Calculated properties

Task: estimate the DFT (PBEsol) result for rhombohedral Ga1 In1 N2 (space group R3m).
Answer: bulk elastic modulus 155 GPa

Q: What does r2SCAN meta-GGA give for tetragonal C4 Hf1 Ta3 (space group P4/mmm)?
A: The bulk elastic modulus is 315 GPa.